Computed values

At the LDA level, tetragonal Mg5 S4 Te1 (I-4m2, no. 119) shows a bulk modulus of 56 GPa.